cubic Al1 Pd3 (Pm-3m) was studied in DFT (PBEsol), where its volume equals 14.3 Å³ per atom.
tetragonal Fe5 Ga2 Sn1 (I4/mmm) was studied in MACE-MPA-0 (machine-learned potential) (remark: doubtful: it relaxed to a cell whose proportions differ from the given one's by over 8%), where its volume equals 13.3 Å³ per atom.